Calculated properties

compound	symmetry	case	theory	remark	E_surf [J/m^2]
scheelite SrWO4 (101) surface	I41/a, #88	film 9.8 angstroms in thickness	PBEsol	-	0.59
ZrPd2Zn2 (101) surface	P4/mbm, #127	film 10.6 angstroms in thickness	MACE-MPA-0 (machine-learned potential)	doubtful: the cell, or its vacuum, may be too small for this result	1.38
Ir4Ni (10-11) surface	R-3m, #166	film 9.3 angstroms in thickness	HSE06	doubtful: it includes the strain energy of another functional's geometry	3.20
Ga3PAs2 (110) surface	C2221, #20	film 15.9 angstroms in thickness	SCAN+rVV10	doubtful: it includes the strain energy of another functional's geometry	1.25
Sr6AlSb2 (10-10) surface	P-62m, #189	film 22.4 angstroms in thickness	optPBE-vdW	doubtful: it includes the strain energy of another functional's geometry	0.45
MnFe2Ni3	C2/m	(100) surface, 14.9 Å film	r2SCAN+rVV10	doubtful: it includes the strain energy of another functional's geometry	2.57
K2CdGeO4 (100) surface	I-4, #82	film 11.8 angstroms in thickness	r2SCAN	-	0.53
Fe7Co	Fmmm	(110) surface, 7.9 Å film	PBEsol	doubtful	3.01
CaPtGe	P213	(001) surface, 9.6 Å film	PET-OMat-S (machine-learned potential)	-	0.88
SrReF6 (001) surface	Fm-3m, #225	film 13.0 angstroms in thickness	LDA	doubtful: it includes the strain energy of another functional's geometry	0.38
Y3Cu2 (110) surface	Cmmm, #65	film 12.7 angstroms in thickness	MACE-MPA-0 (machine-learned potential)	-	1.01
LaPd2Sn2 (010) surface	C2/m, #12	film 10.2 angstroms in thickness	r2SCAN+SOC	doubtful: it includes the strain energy of another functional's geometry	1.22